| crystal | space group | system | functional | volume [Å3/atom] |
|---|---|---|---|---|
| L12 Pd₃Fe | - | +1.6% equibiaxial strain in (110) | MEAM (force field) | 14.5 |
| CuFeLa₄O₈ | Cmmm | - | PET-OMat-S (machine-learned potential) | 14.8 |